Simulation summary

ZnSiN2 [R-3m] | HSE06 | calculated minimum direct band gap 4.383 eV | harmonic mean of the directional hole effective masses 0.631 m0